With HSE, we obtain for BaO3 [P-421m] a magnetic moment of 0.00 μB/atom.
With r²SCAN, we obtain for Ta3Fe8Ga (10-11) [P3m1] a surface energy per unit area of 2.61 J/m2.
With HSE, we obtain for Cd3AsI3 [Pnma] a calculated electronic band gap of 1.92 eV.
With r²SCAN, we obtain for Mg3MnNi2 [Fd-3m] an average volume per atom of 15.7 Å^3/atom.